Simulation summary

Calculations on Ga segregant at the Ta-terminated Cu(111)/WC-type TaN(0001) coincidence interface (substituting on the most compressed Cu site, one solute atom per 0.66 nm², matched at 4:3 surface cells, rotated by 30°, TaN strained by -0.6% and -0.6%) with r2SCAN (remark: not checked against measurements; an idealized interface, with no sites tried inside the TaN) yield a dopant or impurity segregation energy, bulk Cu substitutional site as zero (negative if trapped) of -0.04 eV.
With RPBE, we obtain for Bi at the Σ11 (332)[1-10] symmetric tilt grain boundary in fcc Cu (one solute atom per 1.20 nm²) (remark: the same calculation in r2SCAN missed its lab check) a min E$_{seg}$ vs. substitutional solute in bulk Cu (E$_{seg}$ < 0: segregation favored) of -0.97 eV.
With r2SCAN, we obtain for Na segregant at the N-terminated Cu(111)/TiN(111) coincidence interface (substituting on the most compressed Cu site, one solute atom per 0.66 nm², matched at 4:3 surface cells, rotated by 30°, TiN strained by -2.4% and -2.4%) (remark: not checked against measurements; an idealized interface, with no sites tried inside the TiN; the two sides sheared, so it depends on the coverage) a dopant or impurity segregation energy, bulk Cu substitutional site as zero (negative if trapped) of -0.21 eV.